Computed values

| compound | space group | system | functional | remark | result |
|---|---|---|---|---|---|
| monoclinic Ga2O3 | - | Mg_Ga–Zn_Ga pair, charge 0, spin 1, on the Ga site with 4 O at a mean 1.84 Å and the Ga site with 6 O at a mean 2.00 Å, about C1 symmetry, nucleus: Zn with 4 O at 1.86 to 2.01 Å, part of the defect, 1.98 Å from the atom with the most spin | PBEsol on HSE06 geometries | the ground state is unsure | quadrupole coupling eQVzz/h of ⁶⁷Zn -22.9 MHz; net spin on the atom (in its Voronoi cell) 0.030 electrons |
| hexagonal GaN | - | As_N–Zn_Ga pair, charge 0, spin 1/2, about Cs symmetry, nucleus: Zn with 3 N at 1.96 Å and 1 As at 2.37 Å, part of the defect, 2.37 Å from the atom with the most spin | HSE06 | - | quadrupole coupling eQVzz/h of ⁶⁷Zn 52.8 MHz; field-gradient asymmetry η 0.00; net spin on the atom (in its Voronoi cell) 0.101 electrons; net s spin on the atom (in its PAW sphere) -0.007 electrons; net p spin on the atom (in its PAW sphere) 0.038 electrons; net d spin on the atom (in its PAW sphere) 0.040 electrons |
| wurtzite ZnO | - | Pb_Zn defect, charge +1, spin 1/2, about C3v symmetry, nucleus: Zn with 4 O at 1.97 to 1.98 Å, 5.24 Å from the atom with the most spin | HSE06 | - | quadrupole coupling eQVzz/h of ⁶⁷Zn 1.91 MHz; field-gradient asymmetry η 0.00; net spin on the atom (in its Voronoi cell) 0.001 electrons |
| wurtzite AlN | P63mc | Zn on Al's site next to a vacancy of N, charge +1, spin 1/2, about Cs symmetry, nucleus: Zn with 3 N at 1.95 to 1.97 Å, part of the defect, 3.38 Å from the atom with the most spin | PBEsol on HSE06 geometries | - | quadrupole coupling eQVzz/h of ⁶⁷Zn 59.4 MHz; net spin on the atom (in its Voronoi cell) 0.122 electrons |